Task: estimate the HSE06+rVV10 on r2SCAN+rVV10 geometries result for single Ga atom on unsupported 1H-phase WSe₂ monolayer with a W vacancy and three of the Se atoms bonded to it also missing, cut from the upper face (remark: not checked against measurements; leaving the opening costs more).
Answer: through-plane migration barrier across the sheet from the deepest site 0.94 eV

Task: estimate the HSE06+rVV10 on r2SCAN+rVV10 geometries result for single Sn atom on unsupported 1H-phase WSe₂ monolayer with a W vacancy and three of the Se atoms bonded to it also missing, cut from the upper face (remark: not checked against measurements; assumes that the spin changes freely; leaving the opening costs more).
Answer: through-plane migration barrier across the sheet from the deepest site 0.59 eV